| Compound | Space group | System | Theory | Mean outward NN displacement Δr around the defect [Å] | Maximum displacement of a host atom from its unrelaxed position [Å] |
|---|---|---|---|---|---|
| Ga3Ti10As3 | P-62m | neutral Ga antisite on the Ti site (Ga_{Ti}) (next to 3 As, 3 Ga and 2 Ti), supercell of 48 atoms | r²SCAN | 0.033 | 0.103 |